Computed values

V_O near the a-La₂O₃/a-HfO₂ interface, a-La₂O₃ side, 3.5 Å from interface 1, site with 4 La nearest neighbors by hybrid DFT (HSE06) (remark: one site in one model; a lower electronic state wasn't relaxed; includes a wider rearrangement of the stack; not converged with the cell's size; this method missed its lab check) → effective correlation energy U_eff at charge state -1 -0.26 eV
interstitial O near the interface of amorphous ZrO2 on amorphous Al2O3, 2.7 Å into the amorphous ZrO2 from interface 1, bonded to 1 Al + 1 O at charge +2, bonded to 3 Al at charge -2 by hybrid DFT (HSE06) (remark: one site in one model; includes a wider rearrangement of the stack; the defect moves or rebonds away from this site; its depth differs with its charge; this method missed its lab check) → effective correlation energy U_eff at charge state +1 0.63 eV